{"formula": "ordered Cs0.5Rb0.5PbF3", "sg": "Pm", "xc": "r2SCAN meta-GGA", "Voigt–Reuss–Hill shear modulus [GPa]": 5.12, "polycrystalline Young's modulus (Hill) [GPa]": 13.45, "νH": 0.314, "isotropic aggregate VP [km s⁻¹]": 1.893, "polycrystalline shear wave velocity [km s⁻¹]": 0.987}
{"formula": "half-Heusler FeTaSb", "xc": "PET-OMat-S (machine-learned potential)", "B0 [GPa]": 171}
{"formula": "V2GaYO8", "sg": "I-4", "xc": "r²SCAN+D3(BJ)-ATM", "formation energy per atom [eV/atom]": -2.68}
{"formula": "ordered Cd0.875Zn0.125Te", "sg": "P3m1", "xc": "DD-RSH-CAM", "calculated band gap [eV]": 1.84}